First-principles data

rev-vdW-DF2 run on the reaction AlH2(CH3)* → AlH2* + CH3* on Al/Cu-terminated η2-CuAl(001) (axes b < c < a) finished: dTS(Al-C), breaking bond = 2.06 Å, imaginary frequency of the transition state (magnitude, rigid slab) = 87 1/cm, q_Bader(ads) at the TS = -0.37 e, ZPE(TS) − ZPE(reactant state) = -0.04 eV